First-principles data

With r2SCAN+rVV10, we obtain for cubic Laves phase LaIr2 a magnetization M of 0.00 μB/atom.

Calculations on CsThIr4Ge4 [#99] with r2SCAN yield a magnetization M of 0.00 μB/atom.

Calculations on Cs3Rh2Se4 [C2/c] with r2SCAN yield a magnetization M of 0.00 μB/atom.

Calculations on Aurivillius-phase SrBi2Ta2O9 [Cmc21] with r2SCAN yield a magnetization M of 0.00 μB/atom.